First-principles data

crystal	symmetry	system	functional	result	expt.
Li3TaAs2Cl2	Fmm2	at 3 GPa	DFT (PBEsol)	lattice constant a 7.026 Å; lattice constant b 10.63 Å; lattice constant c 7.190 Å; density 5.225 g/cm³; mean distance to the nearest neighbour 2.485 Å; mean distance from the Ta site to its 7 nearest neighbours 2.629 Å	-
potassium iodide (KI)	Pm-3m	-	DFT (PBE)	lattice constant a 4.327 Å; density 3.402 g/cm³; mean distance to the nearest neighbour 3.748 Å	KI (Fm-3m): density = 3.1265 g/cm³ (273 K)
ZnCd$_{2}$WN$_{4}$	Pc	biaxially strained by -1.5% in the (001) plane	DFT (r2SCAN)	lattice constant a 5.528 Å; lattice constant b 5.795 Å; lattice constant c 8.924 Å; density 7.811 g/cm³; mean distance to the nearest neighbour 1.986 Å; shortest distance from W to its first shell of neighbours 1.862 Å	-
LuYZrTa	Pmm2	at 2 GPa	DFT (r2SCAN)	lattice constant a 3.228 Å; lattice constant b 5.109 Å; lattice constant c 5.836 Å; density 9.248 g/cm³; mean distance to the nearest neighbour 3.077 Å; shortest distance from Zr to its first shell of neighbours 2.998 Å	-
VNbS$_{4}$	-	two-dimensional (2D) nanosheet	DFT (LDA)	lattice constant a 3.190 Å; lattice constant b 5.522 Å; mean distance to the nearest neighbour 2.351 Å; height between the outermost atoms 3.087 Å	-
ordered Mg$_{0.375}$Zn$_{0.625}$S$_{0.125}$Se$_{0.875}$	Pm	biaxially strained by -1.5% in the (010) plane	DFT (PBE)	lattice constant a 8.081 Å; lattice constant b 4.147 Å; lattice constant c 12.11 Å; density 4.274 g/cm³; mean distance to the nearest neighbour 2.455 Å; shortest distance from Se to its first shell of neighbours 2.452 Å	-
CoAl$_{2}$	P-3m1	spin polarisation off	DFT (LDA)	lattice constant a 2.739 Å; lattice constant c 6.004 Å; density 4.807 g/cm³; mean distance to the nearest neighbour 2.400 Å	-
diamond (carbon)	-	at 3 GPa	DFT (r2SCAN)	lattice constant a 3.555 Å; density 3.550 g/cm³; mean distance to the nearest neighbour 1.540 Å; shortest distance from C to its first shell of neighbours 1.540 Å; longest distance from C to its first shell of neighbours 1.540 Å; change in volume -0.658 %	C (cubic, Fd-3m) at ambient pressure: density = 3.51 g/cm³; C (diamond, Fd-3m) at ambient pressure: a = 3.56 Å (298 K)
cubic hafnium oxide	-	-	DFT (PBE)	lattice constant a 5.072 Å; density 10.71 g/cm³; mean distance to the nearest neighbour 2.196 Å	a = 5.125 Å (cubic), density = 10.3 g/cm³ (fluorite, high-temperature phase)
Ga2Al3N5	R3m	-	DFT (PBEsol)	lattice constant a 3.130 Å; lattice constant c 38.32 Å; density 4.451 g/cm³; mean distance to the nearest neighbour 1.902 Å; shortest distance from Al to its first shell of neighbours 1.887 Å; longest distance from Al to its first shell of neighbours 1.909 Å	-
LaSbN$_{2}$Br$_{2}$	Pmm2	-	PBE+D3(BJ)	lattice constant a 3.764 Å; lattice constant b 4.138 Å; lattice constant c 9.185 Å; density 5.207 g/cm³; mean distance to the nearest neighbour 2.427 Å	-
ordered InP$_{0.2}$Sb$_{0.8}$	R3m	-	DFT (PBE)	lattice constant a 4.600 Å; lattice constant c 56.36 Å; density 5.269 g/cm³; mean distance to the nearest neighbour 2.781 Å; shortest distance from P to its first shell of neighbours 2.589 Å; longest distance from P to its first shell of neighbours 2.743 Å	-
Nb$_{3}$VSe$_{8}$	P3m1	-	PBE+D3(BJ)	lattice constant a 3.399 Å; lattice constant c 24.31 Å; density 6.564 g/cm³; mean distance to the nearest neighbour 2.566 Å	-
RbNbF$_{3}$	Pm-3m	at 16 GPa	DFT (PBE)	lattice constant a 4.144 Å; density 5.491 g/cm³; mean distance to the nearest neighbour 2.244 Å; shortest distance from F to its first shell of neighbours 2.072 Å; longest distance from F to its first shell of neighbours 2.072 Å; change in volume -14.53 %	-
wurtzite beryllium telluride	-	-	DFT (PBE)	lattice constant a 3.991 Å; lattice constant c 6.587 Å; density 4.994 g/cm³; mean distance to the nearest neighbour 2.450 Å; shortest distance from Te to its first shell of neighbours 2.450 Å; longest distance from Te to its first shell of neighbours 2.461 Å	BeTe (zincblende, F-43m): density = 5.09 g/cm³ (calculated density)
BaPbSn$_{2}$O$_{6}$	I-42m	-	DFT (PBE)	lattice constant a 5.846 Å; lattice constant c 8.410 Å; density 7.835 g/cm³; mean distance to the nearest neighbour 2.223 Å; shortest distance from O to its first shell of neighbours 2.094 Å; longest distance from O to its first shell of neighbours 2.102 Å	-